Q: What does r2SCAN give for Si-doped In2O3 (Ia-3, 9.5×10²⁰ cm⁻³, 3.12% of In sites substituted) (periodic array of neutral dopants, site beside 6 O, at the undoped r2SCAN lattice, site symmetry -3, no spin-orbit coupling) (remark: not checked against measurements; another form is close in energy, and other methods may prefer it)?
A: The EF − EC (undoped host with the same number of electrons in jellium) is 1.212 eV.

Task: estimate the LAK on r2SCAN geometries result for monoclinic β-Ga2O3 (C2/m) with 1.67% of the Ga atoms replaced by Ta (6.3×10²⁰ cm⁻³) (periodic array of neutral dopants, site beside 6 O, at the undoped r2SCAN lattice, no spin-orbit coupling) (remark: not checked against measurements).
Answer: Fermi level position above the CBM 0.855 eV

Q: What does r2SCAN give for SiGe (F-43m) with Bi on 3.12% of the Si sites (7.3×10²⁰ cm⁻³) (ordered alloy, periodic array of neutral dopants, at the undoped r2SCAN lattice, no spin-orbit coupling) (remark: not checked against measurements)?
A: The EF − EC (undoped host with the same number of electrons in jellium) is 0.234 eV.

Task: estimate the LAK on r2SCAN geometries result for R3m-structured InGaZnO4 with 4.9×10²⁰ Sn atoms per cubic centimeter in place of 4% of its Ga atoms (crystal with Ga and Zn in separate layers, periodic array of neutral dopants, at the undoped r2SCAN lattice, no spin-orbit coupling) (remark: not checked against measurements).
Answer: rigid-band Fermi level above the CBM of the pristine host at the same electron density 0.762 eV and g(EF) of the undoped host in the rigid-band model at equal electron concentration 1.2e+21 per eV per cm³

Task: estimate the r2SCAN result for bulk ZnO (P63mc) in which gallium occupies 2.78% of the zinc positions (impurity density 1.2×10²¹ cm⁻³) (periodic array of neutral dopants, at the undoped r2SCAN lattice, no spin-orbit coupling) (remark: not checked against measurements).
Answer: rigid-band Fermi level above the CBM of the pristine host at the same electron density 1.216 eV and g(EF) of the undoped host in the rigid-band model at equal electron concentration 2e+21 per eV per cm³

Task: estimate the TASK on r2SCAN geometries result for InGaZnO4:Si (R3m, 11.1% substitution on the Ga site, [Si] = 1.4×10²¹ cm⁻³) (crystal with Ga and Zn in separate layers, periodic array of neutral dopants, at the undoped r2SCAN lattice, no spin-orbit coupling) (remark: not checked against measurements).
Answer: Fermi level position above the CBM 1.244 eV

Task: estimate the HSE06 on r2SCAN geometries result for Si (Fd-3m) substitutionally doped with 1.5×10²¹ cm⁻³ Te (3.12 at.%) (periodic array of neutral dopants, at the undoped r2SCAN lattice, no spin-orbit coupling) (remark: not checked against measurements).
Answer: Fermi level position above the CBM 0.560 eV

Task: estimate the TASK on r2SCAN geometries result for Sb-doped 3C-SiC (F-43m, 4.5×10²⁰ cm⁻³, 0.926% of C sites substituted) (periodic array of neutral dopants, at the undoped r2SCAN lattice, no spin-orbit coupling) (remark: not checked against measurements).
Answer: Fermi level position above the CBM 0.270 eV

Task: estimate the HSE06 on r2SCAN geometries result for crystalline silicon (Fd-3m) with 3.9×10²⁰ cm⁻³ of arsenic impurities occupying 0.781% of the lattice sites (periodic array of neutral dopants, at the undoped r2SCAN lattice, no spin-orbit coupling) (remark: not checked against measurements).
Answer: rigid-band Fermi level above the CBM of the pristine host at the same electron density 0.166 eV and g(EF) of the undoped host in the rigid-band model at equal electron concentration 4.3e+21 per eV per cm³

Task: estimate the HSE06 on r2SCAN geometries result for InGaZnO4 (R3m) with Ge on 11.1% of the Ga sites (1.4×10²¹ cm⁻³) (crystal with Ga and Zn in separate layers, periodic array of neutral dopants, at the undoped r2SCAN lattice, no spin-orbit coupling) (remark: not checked against measurements).
Answer: EF − EC (undoped host with the same number of electrons in jellium) 1.374 eV

Task: estimate the r2SCAN result for F-43m InP with [Te_P] = 1.2×10²¹ cm⁻³ (6.25% of P sites) (periodic array of neutral dopants, at the undoped r2SCAN+rVV10 lattice, no spin-orbit coupling) (remark: not checked against measurements; the sampled k-points may miss some valleys).
Answer: Fermi level position above the CBM 1.001 eV

Q: What does LAK on r2SCAN geometries give for Si-doped InP (F-43m, 3.1×10²⁰ cm⁻³, 1.56% of In sites substituted) (periodic array of neutral dopants, at the undoped r2SCAN+rVV10 lattice, no spin-orbit coupling) (remark: not checked against measurements; the Fermi level is uncertain; the sampled k-points may miss some valleys)?
A: The Fermi level position above the CBM is 0.770 eV.

Task: estimate the LAK on r2SCAN geometries result for SiGe (F-43m) with Bi on 3.7% of the Ge sites (8.7×10²⁰ cm⁻³) (ordered alloy, periodic array of neutral dopants, at the undoped r2SCAN lattice, no spin-orbit coupling) (remark: not checked against measurements).
Answer: Fermi level position above the CBM 0.248 eV

Q: What does r2SCAN give for Sn-doped GaAs (F-43m, 8.1×10²⁰ cm⁻³, 3.7% of Ga sites substituted) (periodic array of neutral dopants, at the undoped r2SCAN lattice, no spin-orbit coupling) (remark: not checked against measurements; the sampled k-points may miss some valleys)?
A: The EF − EC (undoped host with the same number of electrons in jellium) is 0.776 eV.

Task: estimate the LAK on r2SCAN geometries result for Te-doped GaAs (F-43m, 3.4×10²⁰ cm⁻³, 1.56% of As sites substituted) (periodic array of neutral dopants, at the undoped r2SCAN lattice, no spin-orbit coupling) (remark: not checked against measurements; the sampled k-points may miss some valleys).
Answer: Fermi level position above the CBM 0.468 eV

Q: What does r2SCAN give for InAs (F-43m) with Te on 3.12% of the As sites (5.6×10²⁰ cm⁻³) (periodic array of neutral dopants, at the undoped r2SCAN+rVV10 lattice, no spin-orbit coupling) (remark: not checked against measurements; the sampled k-points may miss some valleys)?
A: The Fermi level position above the CBM is 1.293 eV.

Q: What does LAK on r2SCAN geometries give for bulk ZnO (P63mc) in which zirconium occupies 2.78% of the zinc positions (impurity density 1.2×10²¹ cm⁻³) (periodic array of neutral dopants, at the undoped r2SCAN lattice, no spin-orbit coupling) (remark: not checked against measurements)?
A: The EF − EC (undoped host with the same number of electrons in jellium) is 1.653 eV.

Q: What does r2SCAN give for In2O3 (space group Ia-3) with 6.25% of the In atoms replaced by Hf (1.9×10²¹ cm⁻³) (periodic array of neutral dopants, site beside 6 O, at the undoped r2SCAN lattice, site symmetry 2, no spin-orbit coupling) (remark: not checked against measurements; another form is close in energy, and other methods may prefer it)?
A: The rigid-band Fermi level above the CBM of the pristine host at the same electron density is 1.691 eV and the g(EF) of the undoped host in the rigid-band model at equal electron concentration is 2.4e+21 per eV per cm³.

Q: What does TASK on r2SCAN geometries give for InGaZnO4:Ge (R3m, 11.1% substitution on the In site, [Ge] = 1.4×10²¹ cm⁻³) (crystal with Ga and Zn in separate layers, periodic array of neutral dopants, at the undoped r2SCAN lattice, no spin-orbit coupling) (remark: not checked against measurements)?
A: The EF − EC (undoped host with the same number of electrons in jellium) is 1.262 eV.

Q: What does TASK on r2SCAN geometries give for R3m-structured InGaZnO4 with 7.7×10²⁰ Si atoms per cubic centimeter in place of 6.25% of its In atoms (crystal with Ga and Zn in separate layers, periodic array of neutral dopants, at the undoped r2SCAN lattice, no spin-orbit coupling) (remark: not checked against measurements)?
A: The Fermi level position above the CBM is 0.914 eV.

Q: What does TASK on r2SCAN geometries give for heavily Ge-doped GaN (P6₃mc) at a doping level of 6.1×10²⁰ cm⁻³ (1.39% of Ga replaced) (periodic array of neutral dopants, at the undoped r2SCAN lattice, no spin-orbit coupling) (remark: not checked against measurements)?
A: The rigid-band Fermi level above the CBM of the pristine host at the same electron density is 0.943 eV and the g(EF) of the undoped host in the rigid-band model at equal electron concentration is 1.3e+21 per eV per cm³.

Q: What does r2SCAN give for crystalline germanium (Fd-3m) with 8.1×10²⁰ cm⁻³ of tellurium impurities occupying 1.85% of the lattice sites (periodic array of neutral dopants, at the undoped r2SCAN lattice, no spin-orbit coupling, conduction band edge taken at L) (remark: not checked against measurements; the sampled k-points may miss some valleys)?
A: The EF − EC (undoped host with the same number of electrons in jellium) is 0.553 eV.

Task: estimate the r2SCAN result for S-doped GaAs (F-43m, 8.1×10²⁰ cm⁻³, 3.7% of As sites substituted) (periodic array of neutral dopants, at the undoped r2SCAN lattice, no spin-orbit coupling) (remark: not checked against measurements).
Answer: rigid-band Fermi level above the CBM of the pristine host at the same electron density 0.783 eV and g(EF) of the undoped host in the rigid-band model at equal electron concentration 3.8e+21 per eV per cm³

Q: What does HSE06 on r2SCAN geometries give for SiGe (F-43m) with Bi on 1.56% of the Ge sites (3.7×10²⁰ cm⁻³) (ordered alloy, periodic array of neutral dopants, at the undoped r2SCAN lattice, no spin-orbit coupling) (remark: not checked against measurements)?
A: The EF − EC (undoped host with the same number of electrons in jellium) is 0.156 eV.

Task: estimate the TASK on r2SCAN geometries result for Bi-doped 3C-SiC (F-43m, 7.6×10²⁰ cm⁻³, 1.56% of Si sites substituted) (periodic array of neutral dopants, at the undoped r2SCAN lattice, no spin-orbit coupling) (remark: not checked against measurements).
Answer: EF − EC (undoped host with the same number of electrons in jellium) 0.451 eV

Q: What does LAK on r2SCAN geometries give for Se-doped GaAs (F-43m, 6.9×10²⁰ cm⁻³, 3.12% of As sites substituted) (periodic array of neutral dopants, at the undoped r2SCAN lattice, no spin-orbit coupling) (remark: not checked against measurements; the sampled k-points may miss some valleys)?
A: The EF − EC (undoped host with the same number of electrons in jellium) is 0.592 eV.

Task: estimate the LAK on r2SCAN geometries result for bulk ZnO (P63mc) in which aluminum occupies 2.78% of the zinc positions (impurity density 1.2×10²¹ cm⁻³) (periodic array of neutral dopants, at the undoped r2SCAN lattice, no spin-orbit coupling) (remark: not checked against measurements).
Answer: Fermi level position above the CBM 1.169 eV

Task: estimate the TASK on r2SCAN geometries result for SnO2:P (P42/mnm, 4.17% of the Sn sublattice, [P] = 1.1×10²¹ cm⁻³) (periodic array of neutral dopants, at the undoped r2SCAN lattice, no spin-orbit coupling) (remark: not checked against measurements).
Answer: EF − EC (undoped host with the same number of electrons in jellium) 1.215 eV

Q: What does LAK on r2SCAN geometries give for R3m-structured InGaZnO4 with 4.9×10²⁰ Al atoms per cubic centimeter in place of 4% of its Zn atoms (crystal with Ga and Zn in separate layers, periodic array of neutral dopants, at the undoped r2SCAN lattice, no spin-orbit coupling) (remark: not checked against measurements)?
A: The EF − EC (undoped host with the same number of electrons in jellium) is 0.763 eV.

Task: estimate the LAK on r2SCAN geometries result for InGaZnO4:Sc (R3m, 25% substitution on the Zn site, [Sc] = 3.1×10²¹ cm⁻³) (crystal with Ga and Zn in separate layers, periodic array of neutral dopants, at the undoped r2SCAN lattice, no spin-orbit coupling) (remark: not checked against measurements).
Answer: EF − EC (undoped host with the same number of electrons in jellium) 1.961 eV

Task: estimate the HSE06 on r2SCAN geometries result for 3C-SiC (space group F-43m) doped with 3.0×10²¹ cm⁻³ P occupying 6.25% of the C sites (periodic array of neutral dopants, at the undoped r2SCAN lattice, no spin-orbit coupling) (remark: not checked against measurements; the Fermi level is uncertain).
Answer: Fermi level position above the CBM 0.926 eV

Q: What does HSE06 on r2SCAN geometries give for Cl-substituted β-Ga2O3 (C2/m, Cl on O sites, Cl/(Cl+O) = 5.56 at.%, 3.2×10²¹ cm⁻³) (periodic array of neutral dopants, site beside 3 Ga (1 of them tetrahedral), at the undoped r2SCAN lattice, no spin-orbit coupling) (remark: not checked against measurements)?
A: The rigid-band Fermi level above the CBM of the pristine host at the same electron density is 1.933 eV and the g(EF) of the undoped host in the rigid-band model at equal electron concentration is 3.4e+21 per eV per cm³.